Calculated properties

Q: What does harmonic transition-state theory on optB88-vdW//rev-vdW-DF2 give for the reaction Ru(acac)2* → Ru(acac)* + acac* on Ru(10-15) (acac: acetylacetonate) (remark: the same calculation in rev-vdW-DF2 missed its lab check on barriers; the barrier may be too low, as DFT didn't follow the whole path)?
A: The log10 of the forward rate constant in s⁻¹ (200 °C) is 9.4, the log10 of the forward rate constant in s⁻¹ (300 °C) is 10.0, the log10 of the forward rate constant in s⁻¹ (400 °C) is 10.3 and the log10 of the backward rate constant in s⁻¹ (300 °C, per site at unit coverages) is 5.0.

Task: estimate the rev-vdW-DF2 result for the band of the symmetric C-H stretch of CH3 bonded to Si (the higher in wavenumber of 2 such; one mode per cell) at the reacting site after the step O-H* + SiMe2(NMe2)2 → O-SiMe2(NMe2)* + HNMe2 on hydroxylated monoclinic HfO2(-111), with 2.3 terminal OH and 2.3 bridging OH per nm² (1.3 nm² cell) (remark: not checked against measurements; the product may have lower forms).
Answer: infrared intensity (per cell, field normal to the surface) 4.4 km/mol

Task: estimate the r2SCAN+rVV10 result for a substrate-free ZrO2 film 8 cation layers thick, cut parallel to the (010) plane of the monoclinic P21/c crystal (uncovered surfaces) (remark: not checked against measurements).
Answer: effective coordination number in cation layer 1 (counted from the surface, mean of both faces) 5.2, effective coordination number in cation layer 2 (counted from the surface, mean of both faces) 6.5, effective coordination number in cation layer 3 (counted from the surface, mean of both faces) 6.6 and effective coordination number in cation layer 4 (counted from the surface, mean of both faces) 6.7

Task: estimate the r2SCAN with a full core hole result for an O atom (neighbours Ga at 1.89 Å (which has 4 O), In at 2.14 Å (6 O), In at 2.18 Å (5 O), In at 2.47 Å (6 O)) in amorphous In-Ga-Zn oxide (In:Ga:Zn = 1:2:1) (defect-free, quenched sample 4, 1 eV broadening, energy scale calibrated to ZnO's measured peak) (remark: not checked against measurements; a learned potential made the glass).
Answer: peak cross-section of the O K-edge absorption (1st of 2 peaks) 1.04 Mb and peak cross-section of the O K-edge absorption (2nd of 2 peaks) 0.99 Mb

Q: What does r2SCAN on r2SCAN+rVV10 geometries give for one NO molecule in methylated silica glass (SiCOH) with three Si atoms for every two methyl groups (simulation cell Si27C18O45H54) (one amorphous cell, at the diffusion path's bottleneck, nearest atom 1.74 Å from its center in the gas-free matrix, minimum penetrant–matrix distance O–H 2.51 Å) (remark: not checked against measurements; the glass is a bond-switching model; the search can miss sites where the gas takes an electron or reacts; what the saddle joins is unconfirmed; a structure isn't fully relaxed; the top is approximate, as no saddle converged)?
A: The barrier to diffusion (highest point of the easiest path through the glass, relative to the lowest site) is 0.13 eV.

Q: What does PBE0-D3(BJ)//ωB97X-D3(BJ) give for the gas-phase dissociative electron attachment e⁻ + Rh(EtCp)(CO)2 → Rh(CO)2 + EtCp⁻ (remark: not checked against measurements)?
A: The thermochemical threshold energy at 0 K is 2.06 eV.

Q: What does scalar-relativistic ωB97M-V give for an isolated pair of neutral Be and Au atoms (lowest electronic state found, head-on collision, by centre-of-mass energy) (remark: not checked against measurements)?
A: The distance of closest approach (at 1 eV) is 1.558 Å, the distance of closest approach (at 3 eV) is 1.461 Å, the distance of closest approach (at 10 eV) is 1.278 Å, the distance of closest approach (at 30 eV) is 1.063 Å, the distance of closest approach (at 100 eV) is 0.818 Å and the distance of closest approach (at 300 eV) is 0.597 Å.

Task: estimate the PBE0-D3(BJ)//ωB97X-D3(BJ) result for the gas-phase ion-pair formation e⁻ + AsH2(OMe) → AsH2⁻ + OCH3⁺ (rearranged) + e⁻ (remark: not checked against measurements).
Answer: thermochemical threshold energy at 0 K 8.85 eV

Q: What does r2SCAN ΔSCF on r2SCAN+rVV10 geometries give for an S atom (in CH3S; bonded to C, and to 2 Ru of the surface) of reacted MeSH (split into CH3S (on Ru) and H (on Ru)) on clean RuAl(110) slab (adsorbed at a surface density of 1.00 × 10¹⁴ per cm²) (remark: its lab check passed, but had no case like this; other products may be lower)?
A: The core-level S 2p3/2 binding energy (from the Fermi level, calibrated to one measured line) is 162.32 eV.

Q: What does HISS give for hydrogen interstitial defect in amorphous In-Ga-Zn oxide of metal composition In:Ga:Zn = 3:1:1 (structure 5, 168 atoms per cell) (remark: a learned potential made the glass; not checked against measurements)?
A: The transition level below conduction band (+1/-1, between each charge's most stable site, counting only the hydride at -1) is -0.65 eV and the transition level below conduction band (+1/-1, between each charge's most stable site) is -0.22 eV.

Task: estimate the DFT-PBEsol result for C49 HfGe2 (relaxed using the r2SCAN functional, c the shortest axis and b the longest).
Answer: mean Fermi velocity 6.47 ×10⁵ m/s

Task: estimate the r2SCAN-D4//ωB97X-D3(BJ) result for the reactant-side complex (gas-phase ligand exchange, Ti(CH3)Cl3 + AlH3 → TiHCl3 + AlH2(CH3)) (multiplicity: singlet) (remark: not checked against measurements).
Answer: enthalpy at 298 K relative to the separated reactants -84.5 kJ/mol